DFT results

Q: What does HSEsol give for LaPtBN (P4/nmm)?
A: The density of states within about 0.4 eV of the Fermi level is 0.222 states/eV per atom.

Q: What does HSE06 give for a neutral C vacancy (5-fold site) in GdAl3C3 (P63/mmc) (42-atom cell)?
A: The density of states within about 0.4 eV of the Fermi level is 0.095 states/eV per atom, the spin polarisation near the Fermi level is 16.07 %, the net spin moment of the cell is 43.2 μB and the largest spin moment on one atom is 7.059 μB.

Q: What does r2SCAN+rVV10 give for AlCoTi (I4mm, #107)?
A: The density of states within about 0.4 eV of the Fermi level is 0.882 states/eV per atom.

Task: estimate the r2SCAN result for an Au_Al center in manganese aluminum (P4/mmm, #123) (1 out of 16).
Answer: density of states within about 0.4 eV of the Fermi level 0.514 states/eV per atom, spin polarisation near the Fermi level -41.43 %, net spin moment of the cell 42.61 μB and largest spin moment on one atom 2.838 μB

Task: estimate the HSE06 result for a Vac_Si⁰ center (site 6 of 9) in ordered Ge0.5Si4.5C (Pmm2, #25) (48-atom supercell).
Answer: density of states within about 0.4 eV of the Fermi level 0.080 states/eV per atom

Task: estimate the PBEsol result for Ga4Pt2Ca3 (C2/m, #12).
Answer: density of states within about 0.4 eV of the Fermi level 0.480 states/eV per atom

Task: estimate the r2SCAN+SOC result for a Hg_Ga center (next to 1 Ga and 3 Ir) in Ga3IrSc3 (C2/m, #12) (1 out of 18).
Answer: density of states within about 0.4 eV of the Fermi level 0.613 states/eV per atom

Q: What does PBEsol give for a neutral Ar interstitial in ScSb (P63/mmc) (32-atom cell)?
A: The density of states within about 0.4 eV of the Fermi level is 0.275 states/eV per atom.

Task: estimate the HSE06 result for a Pb_Bi center (7-fold site) in Bi5HfLa3 (P63/mcm, #193) (10% Pb doping).
Answer: density of states within about 0.4 eV of the Fermi level 0.299 states/eV per atom

Task: estimate the HSE06 result for Bi substituting for Au in B11 TiAu (P4/nmm) (1 in 16).
Answer: density of states within about 0.4 eV of the Fermi level 0.341 states/eV per atom

Task: estimate the PBEsol result for Sc5Al3 (P4/mmm).
Answer: density of states within about 0.4 eV of the Fermi level 0.893 states/eV per atom

Q: What does PBEsol give for an Ir_Pt center (site 3 of 3) in Pt4Th3 (R-3, #148) (6.25% Ir doping)?
A: The density of states within about 0.4 eV of the Fermi level is 0.659 states/eV per atom.

Q: What does PBEsol give for a N_C center (site 2 of 2) in Si4C3Ge (Pmm2, #25) (1 out of 12)?
A: The density of states within about 0.4 eV of the Fermi level is 0.098 states/eV per atom.

Task: estimate the rMS-RPBEl result for a Ga_Al⁰ center (4-fold site) in Al3GaAu4Sr2 (P-4m2, #115) (30-atom supercell).
Answer: density of states within about 0.4 eV of the Fermi level 0.437 states/eV per atom

Task: estimate the LAK result for RhCoNb6 (Pm-3, #200).
Answer: density of states within about 0.4 eV of the Fermi level 0.832 states/eV per atom

Task: estimate the r2SCAN result for GaRhMn2 (F-43m, #216) (remark: not the ground state).
Answer: density of states within about 0.4 eV of the Fermi level 0.392 states/eV per atom, spin polarisation near the Fermi level -5.70 % and largest spin moment on one atom 3.854 μB

Task: estimate the HSEsol result for a C_i⁰ center in In5Te6 (C2/m, #12) (33-atom supercell).
Answer: density of states within about 0.4 eV of the Fermi level 0.227 states/eV per atom

Task: estimate the r2SCAN result for IrFe3 (Fm-3m, #225).
Answer: density of states within about 0.4 eV of the Fermi level 0.443 states/eV per atom, spin polarisation near the Fermi level -27.57 % and largest spin moment on one atom 3.074 μB

Task: estimate the r2SCAN result for Ga substituting for Si (3-fold site) in Yb3Si5 (P31m) (1 in 15) (remark: doubtful).
Answer: density of states within about 0.4 eV of the Fermi level 4.261 states/eV per atom

Q: What does PBEsol give for Cd substituting for Sn (site 2 of 3) in Mg4Pd2Sn5 (P2/m) (1 in 15)?
A: The density of states within about 0.4 eV of the Fermi level is 0.360 states/eV per atom.

Q: What does r2SCAN give for a Nb_W⁰ center (next to 4 Nb and 4 W) in W4Nb3 (R-3m, #166) (28-atom supercell)?
A: The density of states within about 0.4 eV of the Fermi level is 0.610 states/eV per atom.

Q: What does mBEEF give for a Vac_Si⁰ center (5-fold site) in OsCeSi3 (I4mm, #107) (25-atom supercell) (remark: doubtful: the result may have an error that comes from the set-up or the analysis)?
A: The density of states within about 0.4 eV of the Fermi level is 1.248 states/eV per atom.

Task: estimate the TM result for a C_N center (site 5 of 8) in Mo4W3HfN8 (Pm, #6) (12.5% C doping).
Answer: density of states within about 0.4 eV of the Fermi level 0.373 states/eV per atom

Task: estimate the r2SCAN-L result for a Vac_Ba⁰ center in AuBa2N2 (P-1, #2) (30-atom supercell).
Answer: density of states within about 0.4 eV of the Fermi level 0.574 states/eV per atom

Task: estimate the rev-vdW-DF2 result for a neutral W-on-Ru antisite (site 2 of 8) in W3MoRu12 (Pmm2) (32-atom cell).
Answer: density of states within about 0.4 eV of the Fermi level 0.941 states/eV per atom

Task: estimate the SCAN result for a Cr_Al center in Al12Mn (Im-3, #204) (1 out of 24) (remark: doubtful: the run may have ended in a false, metastable or unconverged electronic or spin state).
Answer: density of states within about 0.4 eV of the Fermi level 0.371 states/eV per atom, spin polarisation near the Fermi level -12.82 % and net spin moment of the cell 6.074 μB

Task: estimate the TM result for a Co_V center in VZrN2 (I41/amd, #141) (1 out of 8) (remark: not the ground state).
Answer: density of states within about 0.4 eV of the Fermi level 0.549 states/eV per atom, spin polarisation near the Fermi level 45.39 %, net spin moment of the cell 14.94 μB and largest spin moment on one atom 2.087 μB

Q: What does BEEF-vdW give for BaCaMn2O5 (P4/mmm) (remark: not the ground state)?
A: The density of states within about 0.4 eV of the Fermi level is 0.206 states/eV per atom, the spin polarisation near the Fermi level is 75.34 % and the largest spin moment on one atom is 3.579 μB.

Task: estimate the optB88-vdW result for Ga6AuRu5 (Immm, #71).
Answer: density of states within about 0.4 eV of the Fermi level 0.486 states/eV per atom

Task: estimate the PBEsol result for Ba substituting for Sr (site 1 of 3) in Sr7Au3 (P63mc) (3.57% Ba).
Answer: density of states within about 0.4 eV of the Fermi level 0.814 states/eV per atom

Task: estimate the r2SCAN+SOC result for a neutral Y vacancy in Y2TaNbSi2 (P-4m2) (24-atom cell).
Answer: density of states within about 0.4 eV of the Fermi level 0.593 states/eV per atom

Q: What does LDA give for an I_S center (site 1 of 2) in Sc8As3SeS4 (R-3m, #166) (1 out of 8)?
A: The density of states within about 0.4 eV of the Fermi level is 0.490 states/eV per atom.